Simulation summary

compound & space group & system & theory & remark & result \\
\hline
HfGe(001) & Fm$\bar{3}$m, No. 225 & 16.1 Å slab & DFT-r2SCAN & - & surface energy 1.00 J m⁻² \\
TiP$_2$O$_6$F$_2$ & P$\bar{3}$m1, No. 164 & sheet, 2-layer slab & r²SCAN+D3(BJ) & - & CBM effective mass 1.04 mₑ \\
rock-salt indium arsenide & - & $\mathrm{Pb_{In}}$, 1 out of 16 & DFT-HSE06 & doubtful & energy of substitution 0.12 eV \\
TaNbSn(110) & I4mm, No. 107 & 12.4 Å slab & r²SCAN+SOC & - & electron work function 4.40 eV \\